Simulation summary

Compound  Space group  Case  Theory  Remark  Result
nitrided SiO2 on 4H-SiC(11-20)  -  N atom (bonded to 3 Si at 1.75 to 1.77 Å; 3.6 Å from the defect's centre; 0.9 Å into the 4H-SiC from the interface) at interstitial H (charge -1; 3.8 Å into the 4H-SiC from the interface) in a stack  r2SCAN ΔSCF on HSE06 geometries  atoms' shifts narrowly missed their lab check; one small model of the interface  EB(N 1s, with defect) − EB(N 1s, same atom without defect) -0.48 eV
AlN(0001) surface with three F atoms per four surface Al atoms  -  surface Al atom (bonded to 3 N and F; 1.8 Å below the adsorbate-free surface's top heavy atom) beside intact adsorbed AlMe2Cl, at a coverage of 1.00/nm²  PBEsol ΔSCF on r2SCAN+rVV10 geometries  its lab check passed, but had no case like this; the slab has an unscreened polarization field; the slab's own field lowers the top's lines by roughly 0.55 eV against the substrate's; its calibration, in a metal, may not carry over; at best metastable, as a reacted form is lower; a bond of the surface opens  Al 2p3/2 binding energy (referenced to the vacuum level of the adsorbate-free surface, calibrated to one measured line) 80.71 eV
Cl-doped wurtzite CdSe (P6₃mc) with 6.25% of the Se sites replaced by Cl (1.1×10²¹ cm⁻³)  -  neutral dopants in a periodic supercell, lattice constants fixed at the undoped r2SCAN+rVV10 values, without SOC  HSE06 on r2SCAN geometries  not checked against measurements  folding-corrected band slope dE/dk at the Fermi surface relative to the undoped band's 1.01; spectral weight of the unfolded band at the Fermi surface 90 %; Cl band character at EF 4.9 %; site-projected band weight at the Fermi surface (replaced atom, before doping) 3.4 %
N vacancy close to the Si(001)/Si2N2O interface  -  distance to interface 1 = 4.3 Å, in a-Si2N2O, Si coordination number 3  TASK  one site in one model; shallow levels aren't counted  equilibrium trap charge state with EF at Ev of Si 1 e; stable charge state with the Fermi level at the conduction band minimum of Si -1 e
HZO  Pc  La_Hf-C_O complex, polar orthorhombic phase, Hf and Zr in alternate (001) planes, charge -1, on the O site with 2 Hf at 2.12 to 2.24 Å and 2 Zr at 2.15 to 2.26 Å, atom: O with 1 Zr at 2.02 Å, 1 Hf at 2.05 Å and 1 La at 2.29 Å, 2.3 Å from the defect  r2SCAN  -  ground-state Bader charge of O -1.31 e; O Bader charge variation ΔQ with respect to the perfect lattice 0.01 e
bare Cu2O(111)  -  C atom (in C2H5; bonded to 2 H and C, and to O of the surface) of reacted GaEt3 (split into C4H10Ga (on O) and C2H5CuO (with CuO from the slab, with no bond to the surface)), coverage 0.81 per nm²  HSE06 ΔSCF on r2SCAN+rVV10 geometries  not checked against measurements; another termination may be more stable; the surface is metastable, as it has a lower form; includes a rearrangement of the slab; other products may be lower  ΔBE(C 1s) relative to C bonded to 2 H, C and Ga in gaseous GaEt3 1.49 eV
bare wurtzite ZnO(10-10)  -  reaction AlMe3 → AlMe2* + Me* (dissociative adsorption), 1.34 nm² cell  r2SCAN+rVV10  not checked against measurements  reactant adsorption energy (negative if bound) -2.48 eV; energy of reaction, from isolated reactants to product -1.27 eV; best-site reaction energy, separated reactants to product (best of the sites found) -2.86 eV
amorphous In-Ga mixed oxide with a molar In-to-Ga ratio of 1:5  -  O atom (bonded to 1 In and 2 Ga; 3.23 Å from the defect) at interstitial H (charge -1; as a hydroxyl; nearest metals Ga at 2.6 Å, Ga at 2.6 Å, Ga at 2.8 Å, Ga at 2.8 Å and In at 3.0 Å)  r2SCAN  not checked against measurements; a learned potential made the glass; the structure isn't a minimum in HSE06; metals trap two of the electrons, and in HSE06 such forms are almost never as stable as charge +1; includes a lasting rearrangement of the glass; without the cell's charged background, about 0.2 eV higher per unit of positive charge; with the core hole its sign may differ  initial-state O 1s core-level shift (CLS) from the mean O binding energy in the defect-free film -0.25 eV; O 1s BE shift (initial state only, same atom, defective minus pristine) 0.12 eV
substitutional Sc at the Al site 2.7 Å below the Al-terminated γ-TiAl(110) surface  -  4-atom cell indexing  RPBE on rescaled rev-vdW-DF2 geometries  the same calculation in rev-vdW-DF2 missed its lab check on pure metals  Sc-for-Al substitution energy vs. solid scandium and aluminum 1.51 eV; seg. energy (ref. like site at depth 5.5 Å, negative favors this site) -0.06 eV
orthorhombic perovskite lead zirconate  Pbam  Re_Pb center, 4h site, 8 O neighbours, average bond length 2.73 Å, reservoirs at the elemental standard states  HSE06  an unsure finite-size correction; a hybrid suits this metal reservoir poorly; not checked against measurements  formation energy at the VBM for charge state +5 -6.98 eV
amorphous Ga-Zn mixed oxide with a molar Ga-to-Zn ratio of 1:2  -  O atom (bonded to 2 Ga and 1 Zn; 3.70 Å from the defect) at interstitial H (charge -1; as a hydroxyl; nearest metals Ga at 2.5 Å, Zn at 2.6 Å, Zn at 2.7 Å, Zn at 2.8 Å and Ga at 2.8 Å)  r2SCAN  such values missed their lab check; a learned potential made the glass; metals trap two of the electrons, and in HSE06 such forms are almost never as stable as charge +1  ¹⁷O quadrupolar coupling constant C_Q 5.22 MHz; asymmetry ηQ of the quadrupole coupling tensor 0.67
amorphous Ga-Zn mixed oxide with a molar Ga-to-Zn ratio of 1:1  -  Zn atom (bonded to 4 O; 2.28 Å from the defect) at interstitial H (charge -1; as H on metal; nearest metals Zn at 1.7 Å, Zn at 1.8 Å, Zn at 2.3 Å, Zn at 2.4 Å and Zn at 2.7 Å)  r2SCAN  such values missed their lab check; a learned potential made the glass; usually not the lowest form at this charge; includes a lasting rearrangement of the glass  QCC C_Q for Zn-67 11.8 MHz; asymmetry ηQ of the quadrupole coupling tensor 0.68